DFT results

compound	system	theory	remark	d_min(Mo_molecule–Al_surface) [Å]	adsorption-induced elongation of the molecule's longest-stretched Mo-C bond [%]	net Bader charge on the adsorbed molecule [e]
bare amorphous Al2O3 substrate	bis(ethylbenzene)molybdenum adsorbed, slab cell with a surface area of 1.11 nm²	r2SCAN+rVV10	crowded by its periodic images; includes a rearrangement of the surface; one patch of a glass that a learned potential made	2.81	3	0.16